Computed values

K4FeP2S8 in P-1, no. 2 by r²SCAN+rVV10 -> calculated band gap 1.50 eV
C18H28CuN6O10 in P-1, no. 2 by r²SCAN+rVV10 shifted to the HSE06 gap -> index of refraction at 589 nm along a principal axis tilted 15° from b 1.51, n(589 nm) at 19° from the a axis 1.80, refractive index at 589 nm at 15° to the c axis 1.91
Mn(NH3)2Cl2 in C2/m, no. 12 by HSE06 hybrid DFT -> calculated band gap 4.76 eV
Pd3CuTe in P21/m, no. 11 by r2SCAN meta-GGA -> reflectance at a wavelength of 450 nm 50 %, reflectance at a wavelength of 550 nm 53 %, reflectance at a wavelength of 633 nm 57 %, reflectance at a wavelength of 650 nm 58 %
SrCaCoF7 in Pnma, no. 62 by r²SCAN+U -> minimum Co–F interatomic distance 1.84 Å, minimum Ca–F interatomic distance 2.26 Å, minimum Sr–F interatomic distance 2.42 Å
Sr2Pd3Au in R-3m, no. 166 by r2SCAN meta-GGA -> ε_2^inter(3 eV) 9.7, ε_2^inter(5 eV) 5.2
BaYb2NiO5 in Immm, no. 71 by r²SCAN+U shifted to the HSE06 gap -> static index of refraction (electronic only) 2.00, ε_inf 4.01, optical constant n at 589 nm 2.06, long-wavelength Δn 0.080, Δn at 589 nm 0.105, Abbe number (ν_d) 23
Cr2RuPt9 in P4/mmm, no. 123 by r2SCAN meta-GGA -> size of the spin moment per chromium atom with spin-orbit interaction included 3.18 Bohr magnetons, size of the spin moment per ruthenium atom with spin-orbit interaction included 1.71 Bohr magnetons, net spin magnetic moment including spin–orbit interaction 3.51 μB per formula unit